First-principles data

crystal	symmetry	system	functional	remark	result
Sc4TiN5	I4/mmm	(110) surface, 8.8 Å film	r2SCAN	-	surface formation energy 1.32 J m-2
Hf1 Pt2 Se6 Te2 Ti1	#1	-	r2SCAN	doubtful: it includes the strain energy of another functional's geometry	energy relative to the composition-weighted average of TiPtSe3Te and HfPtSe3Te in their Cm forms 3.275 meV per atom